Simulation summary

formula; symmetry; system; theory; remark; result
a-In–Ga–Zn–O with cation ratio In:Ga:Zn = 3:2:1; -; "O atom (bonded to 3 In and 1 Ga; 2.82 Å from the defect) at interstitial H (charge -1; as H on metal; nearest metals Ga at 1.7 Å, Ga at 1.9 Å, Ga at 2.8 Å, Ga at 2.9 Å and In at 3.3 Å)"; HSE06 on r²SCAN geometries; "such values missed their lab check; a learned potential made the glass; usually not the lowest form at this charge"; quadrupole coupling C_Q of ¹⁷O 3.18 MHz
beta-gallium oxide; -; nearest-neighbor N(O)–Zn(Ga) pair, charge 0, on the O site with 3 Ga at 1.84 to 1.94 Å and the Ga site with 4 O at 1.84 to 1.87 Å, atom: Ga with 3 O at 1.84 to 1.87 Å and 1 N at 1.93 Å, 1.9 Å from the defect; PBEsol ΔSCF on r²SCAN geometries; such values missed their lab check, which had only other elements; "core-level Ga 2p binding-energy shift (relative to the same site in the perfect crystal) -0.06 eV; core-level Ga 2p binding-energy shift (relative to the mean over Ga's sites in the perfect crystal) 0.01 eV"
monoclinic HfO2; P21/c; Nb on Hf's site next to interstitial F, charge +1, spin 1/2, about C1 symmetry, nucleus: Nb with 7 O at 1.90 to 2.28 Å, part of the defect, 3.88 Å from the atom with the most spin; HSE06; transition-metal guests' couplings missed their lab check; "isotropic ⁹³Nb hyperfine coupling a 0.64 MHz; axial ⁹³Nb hyperfine coupling b (A∥ = a + 2b) 0.33 MHz"
Si2Ga-coordinated O replacing an N dangling-bond atom near the Si₃N₄/GaN interface on the polar faces of GaN; -; 1.1 Å inside the a-Si₃N₄ layer, measured from interface 1 with the Ga-face (0001) of GaN; HSE06; "one site in one model; not checked against measurements"; passivation reaction energy (negative if exothermic) exchanging atoms with O2 molecules and N2 molecules (Fermi level at mid-gap of GaN) -3.98 eV
OH/H-terminated Ge(100)-(2×1) (one of each per dimer, all OH on the same side of the dimer row); -; "band of the N-C stretch of CH2 bonded to C and N (mixed with the C-C stretch of CH3 bonded to C; rock of CH3 bonded to C; 2 modes per cell) at the reacting site after the step O-H* + Hf(NEtMe)4 → O-Hf(NEtMe)3* + HNEtMe, cell covering 1.3 square nanometres"; rev-vdW-DF2; "not checked against measurements; the product may have lower forms"; infrared intensity (per cell, field normal to the surface) 2.6 km/mol
fluorinated bixbyite Y2O3(111), with 3.1 F per nm²; -; reaction Y(HCOO)3* → Y vacancy + Y(HCOO)3(g) at a top Y atom (originally bonded to 3 O and 3 F), 1.94 nm² cell; HSE06-D3(BJ)//r²SCAN+rVV10; "not checked against measurements; a state may be metastable"; desorption energy of the etch product 7.60 eV
aqueous oxidation of the Si-Ge bond of Si(OH)-Ge at a corner of a ten-atom cage cut from silicon and capped with H, as on a (111) face, with Si elsewhere (a cluster model of SiGe) by H2O2; -; reactants plus 3 explicit H2O, etchant conc. 1 M, multistep oxidative route; ωB97M-V/SMD//B3LYP-D4; this method missed its lab check; "electronic energy of the reactant complex relative to the separated reactants -41.9 kJ/mol; electronic energy of the first transition state relative to the separated reactants (Si-O forms and H transfer) 18.2 kJ/mol; electronic energy of the first intermediate relative to the separated reactants (adduct) 14.9 kJ/mol; electronic energy of the second transition state relative to the separated reactants (H transfer) 29.6 kJ/mol; electronic energy of the second intermediate relative to the separated reactants (adduct) 13.6 kJ/mol; electronic energy of the third transition state relative to the separated reactants (Ge-O forms, Si-Ge breaks, O-O breaks and 3 H transfers) 38.4 kJ/mol"
theta-alumina; -; nearest-neighbor F(O)–N(O) pair, charge -1, spin 1/2, on the O site with 3 Al at a mean 1.83 Å and the O site with 4 Al at a mean 1.93 Å, about C1 symmetry, nucleus: O with 3 Al at 1.78 to 1.88 Å, 3.4 Å from the atom with the most spin; HSE06; this charge is never the stable one; "principal ¹⁷O hyperfine value (smallest in size) -89.7 MHz; principal ¹⁷O hyperfine value (middle in size) -90.3 MHz; principal ¹⁷O hyperfine value (largest in size) -107 MHz; core-polarization part of the isotropic ¹⁷O hyperfine coupling 2.65 MHz"